Computed values

| Formula | Symmetry | System | Method | Remark | Ionization energy [eV] |
|---|---|---|---|---|---|
| CdAlAsSe | R3m | (11-20) surface | r2SCAN+rVV10 | - | 4.84 |
| orthorhombic Ag4As2O5(101) | No. 52 | - | r²SCAN | - | 5.77 |
| hexagonal LiCl (lithium chloride) | No. 186 | (10-10)-oriented surface | r2SCAN+rVV10 | - | 7.76 |
| monoclinic BMoNdO6(100) | No. 14 | - | r²SCAN | 4f levels left out | 8.93 |